Calculated properties

Compound & Symmetry & Theory & Result \\
\hline
SrMgAu2 & Pnma & r²SCAN & spectral extent of optical hyperbolicity 0.00 eV; interband ε_2 averaged over 800–2500 nm 42 \\
Na3Rh2NpS6 & C2/m & r²SCAN & electron effective mass m* 1.30 m_e \\
Na1 P1 S4 Tl2 & I-42m & r²SCAN+rVV10 & zz component of the P electric-field-gradient tensor in its principal axis system 0.24 ×10²¹ V/m²; P quadrupolar asymmetry parameter η_Q 0.00; zz component of the S electric-field-gradient tensor in its principal axis system 17.7 ×10²¹ V/m²; S quadrupolar asymmetry parameter η_Q 0.14; absolute value of eQV_zz/h at the sulfur nucleus 29.7 MHz; maximum sulfur nuclear quadrupole resonance (NQR) frequency 14.9 MHz \\
Au2 Ca1 In2 & Pnma & r²SCAN & volume per atom 23.6 Å³ per atom \\